{"compound": "Se4Sn2Zn", "space_group": "C2", "method": "r2SCAN+rVV10", "mean Bader charge (Zn) [e]": 0.81, "mean Bader charge (Sn) [e]": 1.09, "mean Bader charge (Se) [e]": -0.75}
{"compound": "BaIr2", "space_group": "P6/mmm", "method": "DFT (r2SCAN)", "mean Bader charge (Ba) [e]": 1.33, "mean Bader charge (Ir) [e]": -0.67}
{"compound": "ErRhIn", "space_group": "P-62m", "method": "DFT (r2SCAN)", "mean Bader charge (Er) [e]": 1.57, "mean Bader charge (Rh) [e]": -1.51, "mean Bader charge (In) [e]": -0.06}
{"compound": "CrCuO6Sb", "space_group": "P4_2nm", "method": "r2SCAN+U", "mean Bader charge (Cu) [e]": 1.51, "mean Bader charge (Cr) [e]": 2.14, "mean Bader charge (Sb) [e]": 3.10, "mean Bader charge (O) [e]": -1.13}
{"compound": "MgPd4Pt2", "space_group": "C2/m", "method": "DFT (r2SCAN)", "mean Bader charge (Mg) [e]": 1.63, "mean Bader charge (Pd) [e]": -0.25, "mean Bader charge (Pt) [e]": -0.31}
{"compound": "SrSiTeO6", "space_group": "P-31c", "method": "DFT (r2SCAN)", "mean Bader charge (Sr) [e]": 1.72, "mean Bader charge (Si) [e]": 3.31, "mean Bader charge (Te) [e]": 3.43, "mean Bader charge (O) [e]": -1.41}
{"compound": "CrO6TiV2", "space_group": "R3", "method": "r2SCAN+U", "mean Bader charge (Cr) [e]": 1.84, "mean Bader charge (Ti) [e]": 2.31, "mean Bader charge (V) [e]": 1.80, "mean Bader charge (O) [e]": -1.29}
{"compound": "BaCuBiSb", "space_group": "P4/nmm", "method": "r2SCAN+rVV10", "mean Bader charge (Ba) [e]": 1.25, "mean Bader charge (Cu) [e]": -0.06, "mean Bader charge (Bi) [e]": -0.47, "mean Bader charge (Sb) [e]": -0.72}
{"compound": "Sc4Ni2PtAu", "space_group": "R-3m", "method": "DFT (r2SCAN)", "mean Bader charge (Sc) [e]": 1.59, "mean Bader charge (Ni) [e]": -1.13, "mean Bader charge (Pt) [e]": -2.20, "mean Bader charge (Au) [e]": -1.90}
{"compound": "C16H17ClO2Sn", "space_group": "Cc", "method": "r2SCAN+rVV10", "mean Bader charge (Sn) [e]": 1.83, "mean Bader charge (H) [e]": 0.05, "mean Bader charge (C) [e]": 0.01, "mean Bader charge (O) [e]": -1.28, "mean Bader charge (Cl) [e]": -0.28}
{"compound": "Au2BaIn3", "space_group": "C2/m", "method": "DFT (r2SCAN)", "mean Bader charge (Ba) [e]": 1.32, "mean Bader charge (Au) [e]": -1.08, "mean Bader charge (In) [e]": 0.28}
{"compound": "Rb2Sb2Tl", "space_group": "C2/m", "method": "r2SCAN+rVV10", "mean Bader charge (Rb) [e]": 0.74, "mean Bader charge (Tl) [e]": -0.01, "mean Bader charge (Sb) [e]": -0.73}
{"compound": "BMgPdPt2", "space_group": "P4/mmm", "method": "DFT (r2SCAN)", "mean Bader charge (Mg) [e]": 1.65, "mean Bader charge (Pd) [e]": -0.36, "mean Bader charge (Pt) [e]": -0.77, "mean Bader charge (B) [e]": 0.24}
{"compound": "Fe5P3Th", "space_group": "Pnma", "method": "DFT (r2SCAN)", "mean Bader charge (Th) [e]": 1.75, "mean Bader charge (Fe) [e]": 0.36, "mean Bader charge (P) [e]": -1.18}
{"compound": "CdF8K5", "space_group": "I-4", "method": "DFT (r2SCAN)", "mean Bader charge (K) [e]": 0.88, "mean Bader charge (Cd) [e]": 1.50, "mean Bader charge (F) [e]": -0.74}
{"compound": "Al3Au4La2Sn", "space_group": "P-4m2", "method": "DFT (r2SCAN)", "mean Bader charge (La) [e]": 1.61, "mean Bader charge (Au) [e]": -2.00, "mean Bader charge (Al) [e]": 1.52, "mean Bader charge (Sn) [e]": 0.21}
{"compound": "Ba2La3S6", "space_group": "C2/m", "method": "r2SCAN+rVV10", "mean Bader charge (Ba) [e]": 1.42, "mean Bader charge (La) [e]": 1.85, "mean Bader charge (S) [e]": -1.40}
{"compound": "CaGa3La2Pd4", "space_group": "P-4m2", "method": "DFT (r2SCAN)", "mean Bader charge (Ca) [e]": 1.27, "mean Bader charge (La) [e]": 1.56, "mean Bader charge (Pd) [e]": -1.03, "mean Bader charge (Ga) [e]": -0.09}
{"compound": "CaK2O8S2", "space_group": "R-3m", "method": "DFT (r2SCAN)", "mean Bader charge (K) [e]": 0.88, "mean Bader charge (Ca) [e]": 1.71, "mean Bader charge (S) [e]": 4.08, "mean Bader charge (O) [e]": -1.45}
{"compound": "Cu4Si4Tb3", "space_group": "Immm", "method": "DFT (r2SCAN)", "mean Bader charge (Tb) [e]": 1.53, "mean Bader charge (Cu) [e]": -0.30, "mean Bader charge (Si) [e]": -0.84}
{"compound": "Hf2TiPd4P4", "space_group": "Pm", "method": "DFT (r2SCAN)", "mean Bader charge (Hf) [e]": 1.80, "mean Bader charge (Ti) [e]": 1.52, "mean Bader charge (Pd) [e]": -0.38, "mean Bader charge (P) [e]": -0.90}
{"compound": "VSiP", "space_group": "C2/m", "method": "DFT (r2SCAN)", "mean Bader charge (V) [e]": 1.01, "mean Bader charge (Si) [e]": -0.19, "mean Bader charge (P) [e]": -0.82}
{"compound": "HfI6Tl2", "space_group": "R-3", "method": "r2SCAN+rVV10", "mean Bader charge (Tl) [e]": 0.64, "mean Bader charge (Hf) [e]": 2.08, "mean Bader charge (I) [e]": -0.56}
{"compound": "LaMnO6SnSr", "space_group": "P1", "method": "r2SCAN+U", "mean Bader charge (Sr) [e]": 1.62, "mean Bader charge (La) [e]": 2.16, "mean Bader charge (Mn) [e]": 1.84, "mean Bader charge (Sn) [e]": 2.53, "mean Bader charge (O) [e]": -1.36}